clean Al(110) surface after addition of 6.7 F/nm², recoil ejection of AlF from the surface, surface-normal impulse toward the vacuum on all of AlF, linked to the slab by 4 Al–F bonds, its Al located 1.64 Å below the uppermost atom, 0.90 nm² cell at 0 K; RPBE on r2SCAN geometries (remark: the same calculation in r2SCAN missed its lab check on differences between elements' cohesive energies); frozen-fragment dissociation energy for loss of neutral AlF: 5.17 eV
Al1 C1 Ti2 (P6<sub>3</sub>/mmc), Sn-for-Ti substitution (Sn<sub>Ti</sub>); optB86b-vdW on r2SCAN geometries (remark: not checked against measurements); heat of solution of tin (references: bulk Sn and bulk Ti): 3.43 eV